trigonal MgZrN2 (space group P3m1, no. 156) | HSE06 | calculated least direct gap: 4.15 eV | calculated band gap with spin-orbit coupling: 3.28 eV